Calculated properties

Calculations on SiMe2(NMe2)2 adsorbed on bare monoclinic HfO2(-111) (coverage 0.76 per nm², intact) with r²SCAN+rVV10 (remark: not checked against measurements; at best metastable, as a reacted form is lower in r2SCAN+rVV10) yield an adsorption energy (negative if bound) of -1.84 eV.
With rev-vdW-DF2//r²SCAN+rVV10, we obtain for MoO2Cl2 on NH2/H-terminated Si(100)-(2×1), one of each per dimer, with the NH2 groups all on one side of the dimer row (coverage 0.85 per nm², intact) (remark: not checked against measurements; at best metastable, as a reacted form is lower in r2SCAN+rVV10) an adsorption energy (negative if bound) of -1.08 eV.
Calculations on dicobalt hexacarbonyl tert-butylacetylene adsorbed on bare anatase TiO2(101) (coverage 0.52 per nm², intact) with ωB97M-V//r²SCAN+rVV10 (remark: not checked against measurements) yield an adsorption energy (negative if bound) of -1.31 eV.
With ωB97M-V//r²SCAN+rVV10, we obtain for (1,5-cyclooctadiene)(ethylcyclopentadienyl)iridium adsorbed on α-cristobalite SiO2(101) with 4.9 single silanols per nm² (coverage 0.61 per nm², intact) (remark: the same calculation in r2SCAN+rVV10 missed its lab check) an adsorption energy (negative if bound) of -1.08 eV.
With optB88-vdW//rev-vdW-DF2, we obtain for SiF4 on Mo(321) (remark: the same calculation in rev-vdW-DF2 missed its lab check) an adsorption energy (negative if bound) of -0.35 eV and a formation energy (against HF(g), SiH4(g) and H2(g)) of -5.71 eV.
With r²SCAN+rVV10, we obtain for GaEt3 adsorbed on bare W(110) (coverage 0.88 per nm², intact) (remark: this method missed its lab check; at best metastable, as a reacted form is lower in r2SCAN+rVV10) an adsorption energy (negative if bound) of -2.52 eV.
With RPBE-D3//r²SCAN+rVV10, we obtain for Me2NNH2 adsorbed on hydroxylated α-Al2O3(0001), with 15.3 bridging OH per nm² (coverage 0.73 per nm², intact) (remark: not checked against measurements) an adsorption energy (negative if bound) of -0.84 eV.
Calculations on HfCl4 on clean monoclinic ZrO2(001) (coverage 0.93 per nm², intact) with r²SCAN+rVV10 (remark: not checked against measurements; partly dissociated, with a bond stretched by over 18%; the surface is metastable, as it has a lower form; a bond of the surface opens) yield an adsorption energy (negative if bound) of -4.29 eV.
Calculations on c-CH2CH2CH2CH2CHCH/Ru(10-15) with optB88-vdW//rev-vdW-DF2 (remark: the same calculation in rev-vdW-DF2 missed its lab check) yield an adsorption energy (negative if bound) of -1.86 eV and a formation energy (against CH4(g) and H2(g)) of 3.35 eV.
Calculations on HexSH adsorbed on amorphous Si3N4 with 4.3 NH2 and 4.3 NH per nm² (coverage 0.86 per nm², intact) with ωB97M-V//r²SCAN+rVV10 (remark: not checked against measurements; one small patch, and a learned potential made the glass; the surface is metastable, as it has a lower form) yield an adsorption energy (negative if bound) of -0.90 eV.
With RPBE//rev-vdW-DF2, we obtain for H2O on O-precovered Rh(111) (7.9 O/nm²) (1.01 nm² cell) (remark: the same calculation in rev-vdW-DF2 missed its lab check on clean surfaces; the layer rearranges into a higher form than its reference, and a lower one may exist; the search may have missed a lower arrangement of the layer) an adsorption energy (negative if bound) of 0.04 eV and a change in adsorption energy from the clean surface (positive if weaker) of 0.11 eV.
With r²SCAN+rVV10, we obtain for RuCp2 adsorbed on bare cubic TaN(100), distorted (coverage 0.65 per nm², intact) (remark: this method missed its lab check; the thin slab distorts; the surface is metastable, as it has a lower form) an adsorption energy (negative if bound) of -0.89 eV.
Calculations on 3-hexyne adsorbed on TiN(111), with a full layer of O in the places of the next N, and H on one O in three (coverage 0.62 per nm², intact) with r²SCAN+rVV10 (remark: not checked against measurements; an idealized termination) yield an adsorption energy (negative if bound) of -0.85 eV.
With RPBE-D3//r²SCAN+rVV10, we obtain for ZnEt2 adsorbed on GaN(0001), with NH2 on three in four of the top Ga atoms and NH3 on the rest (coverage 0.95 per nm², intact) (remark: not checked against measurements; the slab has an unscreened polarization field) an adsorption energy (negative if bound) of -0.59 eV.
With RPBE//rev-vdW-DF2, we obtain for SiH3N(CH3)2* on Si-terminated tetragonal MoSi2(112) with O* preadsorbed at 12.1 nm⁻² (1.24 nm² cell) (remark: the same calculation in rev-vdW-DF2 missed its lab check on clean surfaces; the surface itself rearranges; the layer has a lower arrangement that the search missed; may include a further rebuilding of the surface) an adsorption energy (negative if bound) of -0.18 eV and a change in adsorption energy from the clean surface (positive if weaker) of 0.05 eV.